Computed values

A Cl atom (bonded to Mo, and to Hf of the surface) of intact adsorbed MoO2Cl2 on bare monoclinic HfO2(001) (coverage 0.95 per nm²) was studied in PBEsol ΔSCF on r²SCAN+rVV10 geometries (remark: its lab check passed, but had no case like this; the surface is metastable, as it has a lower form; partly dissociated, with a bond stretched by over 18%; at best metastable, as a reacted form is lower; a bond of the surface opens), where its Cl 2p3/2 binding energy (referenced to the vacuum level of the adsorbate-free surface, calibrated to one measured line) equals 203.89 eV. Within RPBE ΔSCF on r²SCAN+rVV10 geometries, a Cl atom (in Cl3Ti; bonded to Ti, and to 2 Mo of the surface; Cl-Ti 2.48 Å, Cl-surface Mo 2.61 Å) of the adsorbed product of the step TiCl4 → TiCl3* + Cl* on bare Mo(110) (coverage 0.89 per nm²) (remark: its lab check passed, but had no case like this; the product may have lower forms) is found to have a Cl 2p3/2 BE (vs. E_F, one-point calibration to experiment) of 199.64 eV. A Cl atom (bonded to Ti; Cl-Ti 2.17 Å) of intact adsorbed TiCl4 on F-terminated amorphous Al2O3 (7.2 F nm⁻²) (surface coverage 0.90 nm⁻²) was studied in PBEsol ΔSCF on r²SCAN+rVV10 geometries (remark: its lab check passed, but had no case like this; one small patch, and a learned potential made the glass; the surface is metastable, as it has a lower form; partly dissociated, with a bond stretched by over 18%; a bond of the surface opens), where its Cl 2p3/2 binding energy (referenced to the vacuum level of the adsorbate-free surface, calibrated to one measured line) equals 205.16 eV. Within PBEsol ΔSCF on r²SCAN+rVV10 geometries, a Cl atom (bonded to Ti, and to 2 Ru of the surface; one of 2 alike) of intact adsorbed TiCl4 on clean (0001) surface of ruthenium (surface coverage 0.99 nm⁻²) (remark: its lab check passed, but had no case like this) is found to have a Cl 2p3/2 BE (vs. E_F, one-point calibration to experiment) of 199.00 eV. Within HSE06 ΔSCF on r²SCAN+rVV10 geometries, a Cl atom (bonded to In; accepting an H bond from O) of intact adsorbed InCl3 on amorphous SiO2 with 4.1 OH per nm² (coverage 0.69 per nm²) (remark: its lab check passed, but had no case like this; one small patch, and a learned potential made the glass; the surface is metastable, as it has a lower form) is found to have a Cl 2p3/2 binding energy (referenced to the vacuum level of the adsorbate-free surface, calibrated to one measured line) of 204.97 eV. A Cl atom (bonded to 3 Rh of the surface; one of 2 alike) of reacted Si2Cl6 (split into 2 × Cl2Si (on Rh) and 2 × Cl (on Rh)) on bare Rh(111) (coverage 1.01 per nm²) was studied in RPBE ΔSCF on r²SCAN+rVV10 geometries (remark: its lab check passed, but had no case like this; other products may be lower), where its Cl 2p3/2 BE (vs. E_F, one-point calibration to experiment) equals 198.55 eV. A Cl atom (bonded to Si, and to Ru of the surface; one of 2 alike) of intact adsorbed SiH2Cl2 on pristine RuAl(110) (surface coverage 1.00 nm⁻²) was studied in PBEsol ΔSCF on r²SCAN+rVV10 geometries (remark: its lab check passed, but had no case like this; at best metastable, as a reacted form is lower), where its Cl 2p3/2 BE (vs. E_F, one-point calibration to experiment) equals 200.53 eV. A Cl atom (bonded to Si of the surface; one of 2 alike) of reacted Cl2 (split into 2 × Cl (on Si)) on Si(100)-(2×1), with one H on each dimer atom (coverage 0.85 per nm²) was studied in r²SCAN ΔSCF on r²SCAN+rVV10 geometries (remark: other products may be lower), where its Cl 2p3/2 binding energy (referenced to the vacuum level of the adsorbate-free surface, calibrated to one measured line) equals 203.91 eV. A Cl atom (bonded to Si; one of 2 alike) of intact adsorbed SiH2Cl2 on pristine NiAl(110) (surface coverage 1.08 nm⁻²) was studied in r²SCAN ΔSCF on r²SCAN+rVV10 geometries (remark: its lab check passed, but had no case like this; partly dissociated, with a bond stretched by over 18%), where its Cl 2p3/2 BE (vs. E_F, one-point calibration to experiment) equals 199.19 eV. Within PBEsol ΔSCF on r²SCAN+rVV10 geometries, a Cl atom (in ClMoO2; bonded to Mo) of the adsorbed product of the step MoO2Cl2 → MoO2Cl* + Cl* on pristine GaAs(110) (surface coverage 0.74 nm⁻²) (remark: its lab check passed, but had no case like this; the product may have lower forms; less sure, as electrons probably drifted into a level that the hole pulls down) is found to have a Cl 2p3/2 binding energy (referenced to the vacuum level of the adsorbate-free surface, calibrated to one measured line) of 204.19 eV. A Cl atom (bonded to Ti, and to In of the surface) of intact adsorbed TiCl4 on a-InGaZnO4 with OH coverage of 6.9 nm⁻² (surface coverage 0.86 nm⁻²) was studied in PBEsol ΔSCF on r²SCAN+rVV10 geometries (remark: its lab check passed, but had no case like this; one small patch, and a learned potential made the glass; the surface is metastable, as it has a lower form; a bond of the surface opens), where its Cl 2p3/2 binding energy (referenced to the vacuum level of the adsorbate-free surface, calibrated to one measured line) equals 203.86 eV. A Cl atom (bonded to H, and to Ir of the surface; donating an H bond to O) of intact adsorbed HCl on O-covered Ir(111) (0.25 ML, fcc sites, 2×2) (surface coverage 0.98 nm⁻²) was studied in RPBE ΔSCF on r²SCAN+rVV10 geometries (remark: at best metastable, as a reacted form is lower), where its Cl 2p3/2 BE (vs. E_F, one-point calibration to experiment) equals 200.20 eV. Within HSE06 ΔSCF on r²SCAN+rVV10 geometries, a Cl atom (bonded to 2 Zr of the surface; one of 2 alike) of the adsorbed product of the step HfCl3* → HfCl2* + Cl* (earlier: HfCl4 dissociates at its bond to Cl) on bare monoclinic ZrO2(-111) (coverage 0.75 per nm²) (remark: its lab check passed, but had no case like this; the product may have lower forms) is found to have a Cl 2p3/2 binding energy (referenced to the vacuum level of the adsorbate-free surface, calibrated to one measured line) of 203.20 eV. A Cl atom (in Cl3Ti; bonded to Ti, and to Si of the surface; one of 2 alike) of reacted TiCl4 (split into Cl3Ti (on Ni and Si) and Cl (on Si)) on bare (010) surface of NiSi (space group Pnma, b < a and b < c) (surface coverage 0.89 nm⁻²) was studied in PBEsol ΔSCF on r²SCAN+rVV10 geometries (remark: its lab check passed, but had no case like this; the thin slab distorts; the surface is metastable, as it has a lower form; other products may be lower), where its Cl 2p3/2 BE (vs. E_F, one-point calibration to experiment) equals 198.95 eV.